- interstitial C at the coincidence interface of Al-terminated θ-CuAl2(001) with TiN(001), area per solute 0.72 nm², supercell with 1:4 surface cells, rotation angle 0°, in-plane strains in TiN of 0.3% and 0.3%: r2SCAN meta-GGA (remark: not checked against measurements; an idealized interface, with no sites tried inside the TiN) free-surface segregation energy from an interstitial site in bulk CuAl2 (negative if bound) (solute on the TiN fracture surface) 1.00 eV